First-principles data

Compound, Symmetry, Case, Theory, Remark, Result
"hydroxylated monoclinic HfO2(-111) surface (2.3 terminal OH/nm², 2.3 bridging OH/nm²)", -, "O atom (bonded to C, and to Hf of the surface) of intact adsorbed COS, coverage 0.76 per nm²", r2SCAN+rVV10, "at best metastable, as a reacted form is lower", bond length O-C 1.25 Å; bond length O-Hf (to the surface) 2.27 Å; height above the adsorbate-free surface's top heavy atom 0.4 Å
GaAs(110) clean surface, -, "reaction Ga(CH3)3(g) → Ga(CH3)2* + CH3* (dissociative adsorption; Ga(CH3)2 goes to the As atom and CH3 to the Al atom) at two bonded surface atoms (bare Al and bare As), 1.35 nm² cell", r2SCAN+rVV10, -, zero-point correction to the reaction energy (from the separated reactants to the product) 0.04 eV
Mo(110) (clean surface), -, "surface Mo atom (bonded to H and 10 Mo; level with the adsorbate-free surface's top heavy atom; one of 2 alike) beside reacted SiH2(NHtBu)2 (split into C8H21N2Si (on Mo) and H (on Mo)), coverage 0.65 per nm²", r2SCAN+rVV10, other products may be lower, bond length Mo-H 1.94 Å; shortest bond length Mo-Mo 2.66 Å; longest bond length Mo-Mo 3.16 Å
HZO (HfZrO4), "Cmmm, #65", "Pd_i defect, with the pure elements as reservoirs", rev-vdW-DF2 with HSE06 band edges, a lower state may be missing; not checked against measurements, formation energy with Fermi level in mid gap 3.59 eV; most stable charge with Fermi level in mid gap 0.00 e
N-vacancy defect near the interface of pseudomorphically strained Al0.5Ga0.5N on GaN(0001), -, "1.5 Å into the Al0.5Ga0.5N from interface 2, the N face, (000-1), of GaN against Al0.5Ga0.5N, at a site bonded to 2 Al + 2 Ga", HISS, one site in one model; shallow levels aren't counted, stable charge with the Fermi level at the VBM of GaN 3 e; stable charge with the Fermi level at the CBM of GaN -1 e
monoclinic gallium oxide, -, "C_O–S_O pair, charge +1, spin 1/2, on the O site with 3 Ga at a mean 1.91 Å and the O site with 3 Ga at a mean 1.91 Å, about C1 symmetry, nucleus: Ga with 3 O at 1.80 to 1.82 Å and 1 S at 2.23 Å, 3.14 Å from the atom with the most spin", HSE, this charge is never the stable one, quadrupole coupling eQVzz/h of ⁶⁹Ga 29.7 MHz; field-gradient asymmetry η 0.43; net spin on the atom (in its Voronoi cell) 0.009 electrons; net s spin on the atom (in its PAW sphere) 0.002 electrons; net p spin on the atom (in its PAW sphere) 0.004 electrons; net d spin on the atom (in its PAW sphere) 0.002 electrons
GeO2 on (001)-oriented Ge, -, "interstitial H (charge +1; 4.1 Å into the Ge from the interface; nearest its centre are H at 0.0 Å, Ge at 1.7 Å and Ge at 1.7 Å) in a stack", PBEsol on HSE06 geometries, atoms' shifts narrowly missed their lab check; one small model of the interface, initial-state Ge 2p binding-energy shift caused by the defect (mean over 2 atoms 4.1 Å from the defect's centre) 0.24 eV; initial-state Ge 2p binding-energy shift caused by the defect (mean over 3 atoms 4.3 Å from the defect's centre) 0.23 eV
N vacancy close to the Si(001)/Si2N2O interface, -, 0.2 Å into the Si from interface 1, TASK, one site in one model; the same calculation in HSE06 missed its lab check, transition level above valence band of Si (0/-1) 0.51 eV
amorphous InGaZnO_x (In/Ga/Zn molar ratio 1/2/1), -, "O atom (bonded to 2 In and 1 Ga; 2.96 Å from the defect) at an O vacancy with one H 3.9 Å away (charge -1; as H on metal; the missing O was bonded to 1 In, 2 Ga and 1 Zn; the metals nearest to the vacant site are Ga at 1.8 Å, In at 2.0 Å, In at 2.2 Å, Zn at 2.5 Å and In at 3.2 Å)", r²SCAN, "such values missed their lab check; a learned potential made the glass; the structure isn't a minimum in HSE06; metals trap two of the electrons, and in HSE06 such forms are almost never as stable as charge +1", quadrupole coupling C_Q of ¹⁷O 3.66 MHz; field-gradient asymmetry η 0.65
"two-layer SnSSe on ZrS2 heterostructure in the AbC AcB stacking, with Se-Sn-S sequence from the bottom in the top layer", -, "sites lettered from the bottom, anions in capitals, strained to a common lattice", HSE06 on r2SCAN+rVV10 geometries, not checked against measurements, valence band maximum relative to the vacuum above (at Γ) -6.818 eV; share of the valence band maximum on layer 1 from the bottom 1 %; share of the valence band maximum on layer 2 from the bottom 99 %; conduction band minimum relative to the vacuum above (at M) -5.336 eV; share of the conduction band minimum on layer 1 from the bottom 99 %; share of the conduction band minimum on layer 2 from the bottom 1 %
amorphous Ga-Zn oxide (Ga:Zn = 1:5), -, "Zn atom (neighbours O at 1.93, 1.95, 1.97 and 2.07 Å; nearest metal Zn at 2.71 Å; 3.67 Å from the defect) at an O vacancy holding one H (charge 0; as H on metal; the missing O was bonded to 4 Zn; nearest metals Zn at 1.8 Å, Zn at 1.9 Å, Zn at 2.1 Å, Zn at 2.4 Å and Zn at 3.6 Å)", LAK on r2SCAN geometries, not checked against measurements; a learned potential made the glass; the isotropic part lacks core polarization; this form is never the stable one in HSE06, isotropic ⁶⁷Zn hyperfine coupling 12.5 MHz; principal ⁶⁷Zn hyperfine value (smallest in size) 12.0 MHz; principal ⁶⁷Zn hyperfine value (middle in size) 12.3 MHz; principal ⁶⁷Zn hyperfine value (largest in size) 13.3 MHz
transition state of the gas-phase oxidative addition Ru(Me-amd)2(CO) + HI → RuH(Me-amd)2I(CO), -, "singlet path, step 2 of 2; Me-amd: N,N'-dimethylacetamidinate", ωB97X-D3(BJ), -, I-H distance (bond that the reaction breaks) 2.16 Å; I-H Mayer bond order (bond that the reaction breaks) 0.20; Ru-I distance (bond that the reaction forms) 2.67 Å; Ru-I Mayer bond order (bond that the reaction forms) 0.85; Ru-H distance (bond that the reaction forms) 1.60 Å; Ru-H Mayer bond order (bond that the reaction forms) 0.58
clean Cr2O3(01-12), -, "reaction Cr* + 3 HCOOH(g) → Cr vacancy holding 3 H + Cr(HCOO)3(g) at a top Cr atom (originally bonded to 5 O), 1.32 nm² cell", HSE06-D3(BJ)//r2SCAN+rVV10, r2SCAN+rVV10 missed its lab check on which materials etch; the last uptake includes an O atom's return to its site, overall reaction energy per atom removed -0.88 eV
TS geometry for migration of atomic fluorine into the CoAl(110) surface terminated by both Al and Co, -, "the most weakly bound atom of an adsorbed layer of 4.4 F atoms/nm² (3 per cell), with the others left on the surface, between its most stable site up to 2.15 Å deep and that 2.15 to 4.3 Å deep", rev-vdW-DF2, the saddle leads to a state with a displaced host atom, "largest displacement of a host atom (in the cell, from all its F atoms together) 0.62 Å; strain energy of the host lattice (in the cell, from all its F atoms together) 2.42 eV"
P_Si defect near the polar-face SiO2/4H-SiC interface, -, "0.8 Å into the 4H-SiC from interface 1, the Si face, (0001), of 4H-SiC against SiO2", TASK, one site in one model; a metastable level in HSE06; the same calculation in HSE06 missed its lab check, transition level above valence band of 4H-SiC (+1/0) 2.93 eV; transition level above valence band of 4H-SiC (0/-1) 2.24 eV
co-substituted antipolar Pbca-ZrO2 with La at a cation fraction of 3.12% and H at an anion fraction of 1.56%, -, "stress-free, one quasi-random Zr31LaO63H cell", HSE06 on r2SCAN+rVV10 geometries, not checked against measurements, highest filled level relative to the polar Pca21 phase's (aligned at the anions) -0.07 eV; lowest empty level relative to the polar Pca21 phase's (aligned at the anions) -0.16 eV
InAs (F-43m) with Y on 3.12% of the In sites (5.6×10²⁰ cm⁻³), -, "periodic array of neutral dopants, at the undoped r2SCAN+rVV10 lattice, no spin-orbit coupling", LAK on r2SCAN geometries, not checked against measurements, mean energy of the Y d level in the conduction band (above the valence band edge) 2.42 eV; bottom of the Y d level in the conduction band (above the valence band edge) 2.27 eV; top of the Y d level in the conduction band (above the valence band edge) 2.68 eV; filling of the Y d level in the conduction band 0.0 %; share on Y of the Y d level in the conduction band 37 %
a-Ga-Zn-O (cation ratio Ga:Zn = 1:1), -, "O atom (bonded to 1 Ga and 2 Zn; 1.64 Å from the defect) at interstitial H (charge -1; as a hydroxyl; nearest metals Zn at 2.3 Å, Zn at 2.5 Å, Zn at 2.6 Å, Zn at 2.6 Å and Ga at 2.8 Å)", r²SCAN, "not checked against measurements; a learned potential made the glass; metals trap two of the electrons; without the cell's charged background, about 0.2 eV higher per unit of positive charge; with the core hole its sign may differ", initial-state O 1s binding-energy shift (relative to its element's mean in the defect-free film) -0.07 eV; initial-state O 1s binding-energy shift (relative to the same atom without the defect) 0.22 eV
zinc-blende boron phosphide, "F-43m, #216", "Ti_i defect, charge +1, 3 unpaired electrons, no free-carrier scattering, 1e20 defects/cm³", PBEsol (partly with r2SCAN force constants) + T-matrix and Boltzmann transport, the same calculation in r2SCAN missed its lab check on dopants that give free carriers; leaves out scattering by the defect's spin or reorientation, lattice thermal conductivity at 300 K (free paths limited by boundaries to 20 nm) 23.3 W/(m K); lattice thermal conductivity at 300 K (free paths limited by boundaries to 100 nm) 49.6 W/(m K); lattice thermal conductivity at 300 K (free paths limited by boundaries to 1000 nm) 98.7 W/(m K)
α-cristobalite SiO2(101) surface with 4.9 single silanol groups/nm², -, "reaction O-La(C5H5)2* + H2O → O-La(C5H5)(OH)* + CpH (co-reactant's ligand exchange; following O-H* + LaCp3 → O-La(C5H5)2* + CpH; the grafted La is bonded to two O and two OH of the surface), 1.63 nm² cell", rev-vdW-DF2//r2SCAN+rVV10, not checked against measurements, "adsorption energy before reaction (negative if bound) -0.78 eV; reaction energy (from the separated reactants to the separated products) 0.17 eV; reaction energy (from the separated reactants to the adsorbed products, before desorption) -0.19 eV; desorption energy of the gaseous product 0.36 eV"
gaseous CoCp(CO)(NCMe)⁻, -, "doublet, in loosely held pieces, anion of: (acetonitrile)(carbonyl)(cyclopentadienyl)cobalt", ωB97X-D3(BJ), -, Hirshfeld charge on the Co atom -0.07 e; Hirshfeld spin population on the Co atom 1.31
zinc-blende gallium arsenide, "F-43m, #216", "N_As–Vac_As pair, net spin 0 μB at charge +1 and 1 μB at charge 0", DD-r2SCAN, "one charge is never the lowest (negative U); from an extrapolated curve; such barriers missed their lab check, and real ones can be far lower", classical capture barrier from the configuration-coordinate curves (electron capture at charge +1) 0.00 eV
W replacing Ru at the Σ9 (221) symmetric tilt boundary about [1-10] in CsCl-type RuAl, -, one solute atom per 0.80 nm², r²SCAN, not checked against measurements; the fracture surfaces are metastable, Rice-Wang change in the work of separation per solute atom (negative if embrittling) (solute at its most stable site on either fracture surface) -0.29 eV; change in the work of separation per area (solute at its most stable site on either fracture surface) -0.06 J/m²; free-surface segregation energy from a substitutional site in bulk RuAl (negative if bound) (solute at its most stable site on either fracture surface) -1.35 eV
COOH on Cp-precovered Rh(111) (1.3 Cp/nm²), -, 1.57 nm² cell, rev-vdW-DF2, this method missed its lab check on clean surfaces; the clean surface's cell may differ in width, change in adsorption energy from the clean surface (positive if weaker) -0.07 eV